First-principles data

Q: What does PET-OMat-S (machine-learned potential) give for Pb2Si3C5 (space group P3m1)?
A: The Hill shear modulus is 94.60 GPa, the VRH-averaged elastic modulus E is 231.9 GPa, the C11 is 276.0 GPa, the C12 is 71.42 GPa, the C13 is 61.83 GPa and the C33 is 329.3 GPa.